{"compound": "triclinic C6H14N4O4Te2", "space_group": "No. 2", "system": "pressure: 1 GPa", "method": "r²SCAN+D3(BJ)", "remark": "without LO-TO splitting", "highest phonon wavenumber at q = 0 (without LO–TO splitting) [1/cm]": 3542}
{"compound": "hexagonal SrAl2P2", "space_group": "No. 194", "method": "DFT (PBEsol)", "remark": "without LO-TO splitting", "highest phonon wavenumber at q = 0 (without LO–TO splitting) [1/cm]": 431}
{"compound": "tetragonal AuIn3As2S2", "space_group": "No. 115", "method": "DFT (PBEsol)", "remark": "without LO-TO splitting", "highest phonon wavenumber at q = 0 (without LO–TO splitting) [1/cm]": 284}
{"compound": "monoclinic Be2HgZnS4", "space_group": "No. 8", "method": "MACE-MPA-0 (machine-learned potential)", "remark": "without LO-TO splitting", "highest phonon wavenumber at q = 0 (without LO–TO splitting) [1/cm]": 541}